Computed values

Ba5Al5Sn (#187) was studied in r²SCAN, where its temperature coefficient of resistance (TCR) at room temperature equals 0.35 % per K, its electrical resistivity at 77 K equals 16 uOhm cm, its ρ_wire (8 nm, 300 K, best of three axes) equals 100 uOhm cm, its current-weighted electron mean free path at room temperature equals 7.3 nm, its Drude momentum relaxation time at room temperature equals 12 fs and its electronic thermal conductivity from the Wiedemann–Franz law at room temperature equals 8.9 W/mK. Within r²SCAN, A15 Nb3Te is found to have a temperature coefficient of resistance (TCR) at room temperature of 0.37 % per K, an electrical resistivity at 77 K of 4.9 uOhm cm, a ρ_wire (8 nm, 300 K, best of three axes) of 51 uOhm cm, a current-weighted electron mean free path at room temperature of 4.0 nm, a Drude momentum relaxation time at room temperature of 6.8 fs and an electronic thermal conductivity from the Wiedemann–Franz law at room temperature of 22 W/mK. TiNiIrZn (#119) was studied in r²SCAN, where its temperature coefficient of resistance (TCR) at room temperature equals 0.37 % per K, its electrical resistivity at 77 K equals 1.9 uOhm cm, its ρ_wire (8 nm, 300 K, best of three axes) equals 6.1 uOhm cm, its current-weighted electron mean free path at room temperature equals 10 nm, its Drude momentum relaxation time at room temperature equals 19 fs and its electronic thermal conductivity from the Wiedemann–Franz law at room temperature equals 60 W/mK. Ti3NiAl2O (Fd-3m) was studied in r²SCAN, where its temperature coefficient of resistance (TCR) at room temperature equals 0.41 % per K, its electrical resistivity at 77 K equals 12 uOhm cm, its ρ_wire (8 nm, 300 K, best of three axes) equals 170 uOhm cm, its current-weighted electron mean free path at room temperature equals 2.6 nm, its Drude momentum relaxation time at room temperature equals 12 fs and its electronic thermal conductivity from the Wiedemann–Franz law at room temperature equals 5.5 W/mK. Within r²SCAN, ordered Ta0.5Nb0.5Pt (#65) is found to have a temperature coefficient of resistance (TCR) at room temperature of 0.36 % per K, an electrical resistivity at 77 K of 1.5 uOhm cm, a ρ_wire (8 nm, 300 K, best of three axes) of 15 uOhm cm, a current-weighted electron mean free path at room temperature of 9.9 nm, a Drude momentum relaxation time at room temperature of 12 fs and an electronic thermal conductivity from the Wiedemann–Franz law at room temperature of 73 W/mK. Dy5Ni2Sb (I4/mcm) was studied in r²SCAN, where its temperature coefficient of resistance (TCR) at room temperature equals 0.34 % per K, its electrical resistivity at 77 K equals 44 uOhm cm, its ρ_wire (8 nm, 300 K, best of three axes) equals 190 uOhm cm, its current-weighted electron mean free path at room temperature equals 1.6 nm, its Drude momentum relaxation time at room temperature equals 5.8 fs and its electronic thermal conductivity from the Wiedemann–Franz law at room temperature equals 3.8 W/mK. Sc4NbRu5 (P4/mmm) was studied in r²SCAN, where its temperature coefficient of resistance (TCR) at room temperature equals 0.37 % per K, its electrical resistivity at 77 K equals 0.97 uOhm cm, its ρ_wire (8 nm, 300 K, best of three axes) equals 12 uOhm cm, its current-weighted electron mean free path at room temperature equals 16 nm, its Drude momentum relaxation time at room temperature equals 21 fs and its electronic thermal conductivity from the Wiedemann–Franz law at room temperature equals 110 W/mK. Within r²SCAN, Ta3W (#123) is found to have a temperature coefficient of resistance (TCR) at room temperature of 0.35 % per K, an electrical resistivity at 77 K of 1.9 uOhm cm, a ρ_wire (8 nm, 300 K, best of three axes) of 17 uOhm cm, a current-weighted electron mean free path at room temperature of 5.4 nm, a Drude momentum relaxation time at room temperature of 6.6 fs and an electronic thermal conductivity from the Wiedemann–Franz law at room temperature of 66 W/mK. Within PBEsol with spin–orbit coupling, Ni2ZrSn (Fm-3m) is found to have a temperature coefficient of resistance (TCR) at room temperature of 0.34 % per K, an electrical resistivity at 77 K of 12 uOhm cm, a ρ_wire (8 nm, 300 K, best of three axes) of 71 uOhm cm, a current-weighted electron mean free path at room temperature of 2.7 nm, a Drude momentum relaxation time at room temperature of 5.5 fs and an electronic thermal conductivity from the Wiedemann–Franz law at room temperature of 13 W/mK. Within r²SCAN, CsCl-type YTl (#221) is found to have a temperature coefficient of resistance (TCR) at room temperature of 0.34 % per K, an electrical resistivity at 77 K of 7.5 uOhm cm, a ρ_wire (8 nm, 300 K, best of three axes) of 53 uOhm cm, a current-weighted electron mean free path at room temperature of 6.7 nm, a Drude momentum relaxation time at room temperature of 7.8 fs and an electronic thermal conductivity from the Wiedemann–Franz law at room temperature of 21 W/mK. CaGa4 (C2/m) was studied in r²SCAN, where its temperature coefficient of resistance (TCR) at room temperature equals 0.35 % per K, its electrical resistivity at 77 K equals 7.2 uOhm cm, its ρ_wire (8 nm, 300 K, best of three axes) equals 60 uOhm cm, its current-weighted electron mean free path at room temperature equals 12 nm, its Drude momentum relaxation time at room temperature equals 12 fs and its electronic thermal conductivity from the Wiedemann–Franz law at room temperature equals 20 W/mK. Within r²SCAN, La3Te4 (#220) is found to have a temperature coefficient of resistance (TCR) at room temperature of 0.34 % per K, an electrical resistivity at 77 K of 57 uOhm cm, a ρ_wire (8 nm, 300 K, best of three axes) of 290 uOhm cm, a current-weighted electron mean free path at room temperature of 1.3 nm, a Drude momentum relaxation time at room temperature of 4.6 fs and an electronic thermal conductivity from the Wiedemann–Franz law at room temperature of 2.8 W/mK. VWMo2 (Fm-3m) was studied in r²SCAN, where its temperature coefficient of resistance (TCR) at room temperature equals 0.39 % per K, its electrical resistivity at 77 K equals 0.42 uOhm cm, its ρ_wire (8 nm, 300 K, best of three axes) equals 15 uOhm cm, its current-weighted electron mean free path at room temperature equals 19 nm, its Drude momentum relaxation time at room temperature equals 20 fs and its electronic thermal conductivity from the Wiedemann–Franz law at room temperature equals 170 W/mK. Within r²SCAN, YbZn2Sb2 (#164) is found to have a temperature coefficient of resistance (TCR) at room temperature of 0.34 % per K, an electrical resistivity at 77 K of 14 uOhm cm, a ρ_wire (8 nm, 300 K, best of three axes) of 120 uOhm cm, a current-weighted electron mean free path at room temperature of 13 nm, a Drude momentum relaxation time at room temperature of 27 fs and an electronic thermal conductivity from the Wiedemann–Franz law at room temperature of 12 W/mK. Within PBEsol with spin–orbit coupling, Zr2CSb (#194) is found to have a temperature coefficient of resistance (TCR) at room temperature of 0.38 % per K, an electrical resistivity at 77 K of 3.4 uOhm cm, a ρ_wire (8 nm, 300 K, best of three axes) of 31 uOhm cm, a current-weighted electron mean free path at room temperature of 5.7 nm, a Drude momentum relaxation time at room temperature of 8.8 fs and an electronic thermal conductivity from the Wiedemann–Franz law at room temperature of 32 W/mK. AlB2-type TaB2 (P6/mmm) was studied in r²SCAN, where its temperature coefficient of resistance (TCR) at room temperature equals 0.41 % per K, its electrical resistivity at 77 K equals 1.8 uOhm cm, its ρ_wire (8 nm, 300 K, best of three axes) equals 19 uOhm cm, its current-weighted electron mean free path at room temperature equals 5.6 nm, its Drude momentum relaxation time at room temperature equals 4.7 fs and its electronic thermal conductivity from the Wiedemann–Franz law at room temperature equals 62 W/mK.